DFT results

1. gaseous BH2(OH), name: hydroxyborane: ωB97X-D3(BJ) B–H interatomic distance (central atom to ligand) 1.196 Å, B–O distance 1.355 Å, H–B–H valence angle 123 degrees, smallest ∠(H–B–O) 117 degrees, widest H–B–O angle 120 degrees